Calculated properties

[r²SCAN] tantalum(III) nitride [P-6m2], cleavage fracture on a (10-10) plane decorated with Pd_Ta substitutional defects, WC-type structure, 2.95 Pd per nm² or 1 per 4 primitive cells of the plane, neutral cell, cut between atomic planes 1.70 Å apart, with N outermost on one side and Ta on the other (remark: r2SCAN probably overstates the clean faces' magnetism): unrelaxed E_sep (opening δ = 2.2 Å) = 4.562 J/m2, ideal work of separation (rigid, fully separated) = 4.795 J/m2
[r²SCAN] iridium [Fm-3m], cleavage fracture on a (111) plane decorated with As_Ir substitutional defects, 3.91 As per nm² or 1 per 4 primitive cells of the plane, neutral cell, cut between atomic planes 2.22 Å apart: ideal work of separation (rigid, fully separated) = 4.191 J/m2
[r²SCAN] cobalt disilicide [Fm-3m], cleavage fracture on a (111) plane decorated with Ir_Co substitutional defects, fluorite-type structure, 2.05 Ir per nm² or 1 per 4 primitive cells of the plane, neutral cell, cut between atomic planes 1.53 Å apart, with Si outermost on both sides: unrelaxed E_sep (opening δ = 0.25 Å) = 0.401 J/m2, unrelaxed E_sep (opening δ = 0.41 Å) = 0.852 J/m2, unrelaxed E_sep (opening δ = 0.45 Å) = 0.968 J/m2, unrelaxed E_sep (opening δ = 0.65 Å) = 1.527 J/m2, unrelaxed E_sep (opening δ = 0.9 Å) = 2.113 J/m2, unrelaxed E_sep (opening δ = 1.4 Å) = 2.831 J/m2
[r²SCAN] Rh [Fm-3m], cleavage through a sheet of Te on Rh sites in the (111) plane, 4.0 Te per nm² or 1 per 4 primitive cells of the plane, neutral cell, cut between atomic planes 2.19 Å apart: unrelaxed E_sep (opening δ = 0.25 Å) = 0.331 J/m2, unrelaxed E_sep (opening δ = 0.45 Å) = 0.820 J/m2, unrelaxed E_sep (opening δ = 0.65 Å) = 1.322 J/m2, unrelaxed E_sep (opening δ = 0.9 Å) = 1.871 J/m2, unrelaxed E_sep (opening δ = 1.4 Å) = 2.629 J/m2, unrelaxed E_sep (opening δ = 2.2 Å) = 3.164 J/m2